According to one-shot HSE06 on r²SCAN+rVV10 orbitals and geometries, a vacuum-separated Hf<sub>0.5</sub>Zr<sub>0.5</sub>O<sub>2</sub> (011) slab containing 8 cation planes and constructed from the non-centrosymmetric orthorhombic structure (space group Pca2_1) (P along c, Hf and Zr in alternate planes, biaxial strain -1.5%, 1 OH⁻ on the positive polar surface and 1 H⁺ on the negative polar surface per 36 Å² cell) (remark: not checked against measurements; the bare film is only metastable) has a H<sub>2</sub>O adsorption energy per pair of charges placed on the faces, relative to the clean slab (negative if exothermic) of -2.893 eV.